Computed values

| compound | system | method | remark | result |
|---|---|---|---|---|
| wurtzite-type GaN with zinc substituted on 8.33% and titanium on 8.33% of the cation sites | (0001) film, biaxial strain ε = 0%, one Ga₄₀Zn₄Ti₄N₄₈ quasirandom cell, no domain walls | LDA | not checked against measurements | elastic tensor component C11 340 GPa; elastic tensor component C12 142 GPa; elastic tensor component C13 110 GPa; elastic tensor component C33 361 GPa; elastic tensor component C44 86 GPa |
| polar Pca2₁ phase of HfO₂ with 3.12 cat.% Ba and compensating vacancies on 1.56% of O sites | (111) layer strained biaxially by -2%, random alloy modelled by a single Hf₃₁BaO₆₃ SQS, no domain walls, long axis as 1 and polarization direction as 3, fluorite taken as the nonpolar reference | PBEsol | not checked against measurements | elastic tensor component C11 412 GPa; elastic tensor component C22 372 GPa; elastic tensor component C33 363 GPa; elastic tensor component C23 125 GPa; elastic tensor component C13 131 GPa; elastic tensor component C12 166 GPa |
| wurtzite-type AlN with zinc substituted on 16.7% and zirconium on 16.7% of the cation sites | zero external stress, random alloy modelled by one Al₃₂Zn₈Zr₈N₄₈ SQS, no domain walls | LDA | not checked against measurements | elastic tensor component C11 311 GPa; elastic tensor component C12 149 GPa; elastic tensor component C13 131 GPa; elastic tensor component C33 254 GPa; elastic tensor component C44 89 GPa |
| polar orthorhombic (space group No. 29) Hf₀.₅Zr₀.₅O₂ co-substituted with Y (12.5% of cation sites) and Ce (6.25% of cation sites) plus compensating O-site vacancies (3.12% of O sites) | zero stress, single Hf₁₃Zr₁₃Y₄Ce₂O₆₂ SQS, single domain, axis 1 ∥ long axis, axis 3 ∥ P (fluorite reference) | r2SCAN | not checked against measurements; the polar phase is strongly distorted; a more distorted form of the stress-free polar phase is lower | elastic tensor component C11 330 GPa; elastic tensor component C22 396 GPa; elastic tensor component C33 391 GPa; elastic tensor component C23 135 GPa; elastic tensor component C13 109 GPa; elastic tensor component C12 126 GPa |